Simulation summary

- fluorinated monoclinic HfO2(-111), with 18.3 F per nm², one impact of a neutral 15 eV Ar atom, incident along the normal, aimed at a point 0.1 Å from the highest atom, which is F, on a line that passes 0.08 Å from F 1.8 Å above the top and 0.69 Å from Hf at the top, slab at 0 K: r²SCAN molecular dynamics (remark: the total energy wasn't well conserved; one trajectory, not a mean) kinetic energy of the atoms that stay (at the run's end, after 177 fs) 5.50 eV, gain in potential energy (at the run's end, after 177 fs) 7.42 eV, energy carried off by the damping that stands for the surrounding solid (at the run's end, after 177 fs) 1.93 eV
- adsorbate-free buckled-dimer Si(100)-p(2×2) surface, one impact of a neutral 50 eV Ar atom, incident along the normal, on a line that passes 1.79 Å from Si at the top and 0.84 Å from Si 1.4 Å below the top, slab at 0 K: r²SCAN molecular dynamics (remark: one trajectory, not a mean) kinetic energy of the atoms that stay (at the run's end, after 429 fs) 10.01 eV, gain in potential energy (at the run's end, after 429 fs) 21.92 eV, energy carried off by the damping that stands for the surrounding solid (at the run's end, after 429 fs) 14.57 eV
- clean Cu(111), one impact of a neutral 15 eV Ar atom, incident along the normal, aimed at a point 0.1 Å from the middle of the widest gap between the top atoms, on a line that passes 1.36 Å from Cu at the top and 1.47 Å from Cu at the top, slab at 0 K: r²SCAN molecular dynamics (remark: one trajectory, not a mean) kinetic energy of the atoms that stay (at the run's end, after 217 fs) 6.23 eV, gain in potential energy (at the run's end, after 217 fs) 3.00 eV, energy carried off by the damping that stands for the surrounding solid (at the run's end, after 217 fs) 3.51 eV
- bare W(100), one impact of a neutral 15 eV He atom, incident along the normal, on a line that passes 1.65 Å from W at the top and 1.80 Å from W at the top, slab at 0 K: r²SCAN molecular dynamics (remark: one trajectory, not a mean) kinetic energy of the atoms that stay (at the run's end, after 101 fs) 0.83 eV, gain in potential energy (at the run's end, after 101 fs) 0.77 eV, energy carried off by the damping that stands for the surrounding solid (at the run's end, after 101 fs) 0.05 eV